DFT results

DFT (r2SCAN) run on Ca2AuSi3 (1 1 0) surface in Fmmm, #69 finished: work function = 3.74 eV
r²SCAN+rVV10 run on PbBi4S7 (2 0 1) surface in Cm, #8 finished: surface energy = 0.50 J/m2